Simulation summary

low-density a-InGaZnO<sub>4</sub> (ρ = 5.24 g/cm³), In atom (bonded to 4 O and 1 H; to 5 O without the defect; 1.86 Å from the defect) at an O vacancy holding one H (charge +1; as H on metal; the missing O was bonded to 1 In and 2 Zn; nearest metals Zn at 1.8 Å, In at 2.2 Å, Zn at 2.9 Å, Ga at 3.1 Å and Ga at 3.2 Å) | LAK on r2SCAN geometries (remark: such values missed their lab check, which had only other elements; a learned potential made the glass) | quadrupole coupling C_Q of ¹¹⁵In: 324 MHz